Computed values

DFT-r2SCAN gives CaLaPdGe2 (C2/m) an elastic stiffness constant C11 of 93.2 GPa, an elastic stiffness constant C12 of 55.8 GPa, an elastic stiffness constant C13 of 40.2 GPa, an elastic stiffness constant C22 of 120 GPa, an elastic stiffness constant C23 of 61.1 GPa and an elastic stiffness constant C33 of 112 GPa.